| crystal | symmetry | theory | avg. Bader vol. (Rb) [Å^3] | avg. Bader vol. (Ca) [Å^3] | avg. Bader vol. (Mn) [Å^3] | avg. Bader vol. (F) [Å^3] |
|---|---|---|---|---|---|---|
| trigonal Rb3CaMn2F9 | P-3m1 | r²SCAN+U | 24.2 | 11.2 | 9.8 | 15.2 |